At the LDA level, a neutral Ni vacancy (12-fold site) in TiNi3Si4 (Pmc21) (32-atom cell) shows a N(E) within ~0.4 eV of E_F of 0.453 states/eV per atom.
At the r2SCAN level, a neutral platinum antisite on the germanium site (Pt_Ge) in PtScGe (Pnma, orthorhombic) (24 atoms per supercell) shows a N(E) within ~0.4 eV of E_F of 0.448 states/eV per atom.
According to r2SCAN+SOC, Sc3Hf4Zr4 (P-1) has a N(E) within ~0.4 eV of E_F of 1.297 states/eV per atom.
According to HISS, a substitutional copper impurity at the cobalt site (Cu_Co) in CoRhTa₄ (P4/mcc, tetragonal) (site fraction 1/4) has a N(E) within ~0.4 eV of E_F of 0.577 states/eV per atom.
According to vdW-DF2, Ba substituting for La in La2Ir3CoSi4 (P-4m2) (1 in 6) has a N(E) within ~0.4 eV of E_F of 0.523 states/eV per atom.
At the r2SCAN level, a neutral cobalt interstitial (Coᵢ) in Al₂CuNiCo (P3m1, trigonal) (30 atoms per supercell) shows a N(E) within ~0.4 eV of E_F of 0.580 states/eV per atom.
According to BEEF-vdW, Zn₂Pd₉Hf (P4/mmm, tetragonal) has a N(E) within ~0.4 eV of E_F of 0.830 states/eV per atom.
At the PBEsol level, ordered Ta₀.₅Nb₀.₅C (P31m, trigonal) shows a N(E) within ~0.4 eV of E_F of 0.527 states/eV per atom.
According to GFN1-xTB (tight binding), ordered ZrW₀.₅Mo₀.₅S₄ (Pmm2, orthorhombic) (remark: doubtful: it relaxed to a cell whose proportions differ from the given one's by over 8%) has a N(E) within ~0.4 eV of E_F of 0.564 states/eV per atom.
According to r2SCAN, a neutral cobalt vacancy (V_Co) in Al₂CoTi (P4/mmm, tetragonal) (32 atoms per supercell) has a N(E) within ~0.4 eV of E_F of 0.657 states/eV per atom.
According to PBEsol, ZnPt₄Ca₂Si₃ (P-4m2, tetragonal) has a N(E) within ~0.4 eV of E_F of 0.515 states/eV per atom.
At the r2SCAN+D3(BJ) level, a substitutional chlorine impurity at the oxygen site (Cl_O) (next to 2 Bi) in Bi₄BaO₆Br₂ (I4/mmm, tetragonal) (site fraction 1/12) (remark: doubtful) shows a N(E) within ~0.4 eV of E_F of 0.084 states/eV per atom.
At the HSE06 level, AgIr₂Mg₆ (P-3m1, trigonal) shows a N(E) within ~0.4 eV of E_F of 0.332 states/eV per atom.
According to PBEsol, a substitutional aluminum impurity at the copper site (Al_Cu) in ZnCuBa₂O₄ (P4/mmm, tetragonal) (site fraction 1/4) has a N(E) within ~0.4 eV of E_F of 0.148 states/eV per atom.
At the HISS level, Nb₂ZrHf₂S₁₀ (P3m1, trigonal) shows a N(E) within ~0.4 eV of E_F of 0.239 states/eV per atom.
According to r2SCAN, a substitutional boron impurity at the nitrogen site (B_N) (site 2 of 2) in Ti₇C₃N₄ (R-3m, rhombohedral) (25% B-doped) has a N(E) within ~0.4 eV of E_F of 0.334 states/eV per atom.